Calculated properties

Task: estimate the DFT (r2SCAN) result for the (11-20) surface of KIrS2 (R3m) (9.2 Å film).
Answer: electron affinity 2.97 eV

Task: estimate the DFT (r2SCAN) result for a (11-20) slab of Ca1 Ga2 La1 Pd4 (about 9 Å thick, with Sr for the outermost Ca).
Answer: work function 3.27 eV

Task: estimate the DFT (LDA) result for a Sn atom occupying a S lattice site (Sn$_{S}$) in 2H-tantalum disulfide (6.25% Sn) (remark: doubtful: the average over energy may be far from the value at the Fermi level itself, and can even change the other way).
Answer: density of states within about 0.4 eV of the Fermi level 0.486 states/eV per atom

Task: estimate the optPBE-vdW result for Hg1 Pd5 Se1 (P4/mmm, No. 123).
Answer: density of states within about 0.4 eV of the Fermi level 0.390 states/eV per atom